DFT results

crystal, space group, method, result
CaBi2NbO8, "Cmmm, No. 65", r2SCAN, interband ε2 (3 eV) 4.4; interband ε2 (5 eV) 6.5
HfTi2ZnN, P4/mmm, r2SCAN, interband ε2 (0.5 eV) 30; interband ε2 (0.75 eV) 22; interband ε2 (1 eV) 21; interband ε2 (1.25 eV) 21; interband ε2 (1.5 eV) 22; interband ε2 (2 eV) 21